β-V2O5 by a photodiode's simulation (drift-diffusion, with HSE06's gap and AMSET on r2SCAN's bands) => QE (λ = 248 nm) 100 %